Calculated properties

Calculations on a surface Cu atom (bonded to 8 Cu, and to 2 C of the adsorbate; 0.1 Å above the adsorbate-free surface's top heavy atom; one of 2 alike) beside intact adsorbed pyridine on clean Cu(100) (adsorbed at an areal density of 0.99/nm²) with r2SCAN ΔSCF on r2SCAN+rVV10 geometries (remark: its lab check passed, but had no case like this) yield a core-level Cu 2p3/2 binding energy (from the Fermi level, calibrated to one measured line) of 932.85 eV, a core-level Cu 2p3/2 binding-energy shift (relative to the substrate's own line) of 0.05 eV, an initial-state part of the Cu 2p3/2 shift (relative to the substrate's own line) of -0.06 eV and a final-state (screening) part of the Cu 2p3/2 shift (relative to the substrate's own line) of 0.11 eV.